| compound | symmetry | case | method | remark | result |
|---|---|---|---|---|---|
| BaSnS$_3$ | R-3c, #167 | - | HSE06 | - | enthalpy of formation -1.12 eV atom⁻¹ |
| Ca$_4$BiTe$_2$Br | I4/mmm, #139 | at 1 GPa | HSE06 | - | lowest ω$_{opt}$(Γ) (< 0 if imaginary) 50.86 cm-1 |
| La$_2$CuSi | Pmmm, #47 | - | HSE06 | - | calculated energy gap 0.00 eV |
| MgAl$_2$Se$_4$ | Cccm, #66 | - | TPSS | doubtful: it includes the strain energy of another functional's geometry | enthalpy of formation -0.94 eV atom⁻¹ |
| FeB-type manganese monoboride | - | +2% biaxial strain in the (100) plane | PBEsol+DMFT | - | largest persistent d-electron local moment in the paramagnet 1.338 Bohr magnetons; largest instantaneous d-electron local moment 2.285 Bohr magnetons; effective mass enhancement 3.292 |
| ordered In$_{0.5}$Al$_{1.5}$O$_3$ | Cm, #8 | - | GW (G0W0 from HSE06) | - | calculated energy gap 6.36 eV |
| LaAuS$_2$O | P2$_1$, #4 | - | PBEsol+D3(BJ) | doubtful: it includes the strain energy of another functional's geometry | enthalpy of formation -1.35 eV atom⁻¹ |
| PN$_2$F$_5$ | Immm, #71 | - | LDA | - | calculated smallest direct gap 6.588 eV |
| ordered Cd$_{0.5}$Hg$_{0.5}$Sb$_2$S$_4$ | C2/m, #12 | - | PBEsol+D3(BJ) | doubtful: it includes the strain energy of another functional's geometry | energy relative to the composition-weighted average of HgSb$_2$S$_4$ and CdSb$_2$S$_4$ in their C2/m forms 7.627 meV per atom |
| ordered CsYMg$_{0.5}$Cd$_{0.5}$Se$_3$ | Amm2, #38 | - | r2SCAN | - | effective mass of electrons 0.62 mₑ |
| Li2TiF6 | P-31m | - | TASK | doubtful | hole eff. mass (directional harmonic avg.) 2.436 mₑ |
| CsRbGeCl$_4$ | I4mm, #107 | -1% uniaxial strain along [110] | HSE06 | without LO-TO splitting | highest Γ-point phonon frequency 210 cm-1 |